DFT results

compound	system	theory	remark	reactive adsorption energy from the gas (negative if exothermic) [eV]
XeF2 adsorbed on Cl-terminated Si(100)-(2×1) with one Cl per dimer atom	coverage 0.85 per nm², reacted: split into Xe (unbound) and 2 × F (on Si), 2 Xe-F bonds opened	rev-vdW-DF2//r2SCAN+rVV10	not checked against measurements; other products may be lower	-5.78
HNEt2 adsorbed on amorphous SiO2 with 4.1 OH per nm²	coverage 0.69 per nm², reacted: C4H12N (with H from the surface, unbound)	r2SCAN+rVV10	this method missed its lab check; one small patch, and a learned potential made the glass; the surface is metastable, as it has a lower form; other products may be lower	-1.33